Simulation summary

r²SCAN gives Cu2As2O7 (C2/c) (remark: the crystal is unstable) an O2 release energy of 2.26 eV per molecule. r²SCAN predicts that Ba2LuSbO6 (Fm-3m) has an O2 release energy of 6.69 eV per molecule and a relative mass loss Δm/m0 for the first O2 release step of 8.0 %.